DFT results

| compound | case | functional | Bader charge on the reacting W atom in the transition state [e] | Bader charge on the reacting C atom in the transition state [e] | Bader charge on the reacting H atom in the transition state [e] |
|---|---|---|---|---|---|
| clean (110) surface of tungsten | reaction HfCp(NMe2)3 → C11H22HfN3* + H* (by C-H scission; HfCp(NMe2)3 = (cyclopentadienyl)tris(dimethylamido)hafnium) at a full inhibitor layer of hexafluoroacetylacetone (enol) (bound by Hhfac → C5HO2F6* + ½ H2; 2.0 per nm²), A = 1.48 nm² per cell | r2SCAN+rVV10 | 0.22 | 0.53 | -0.22 |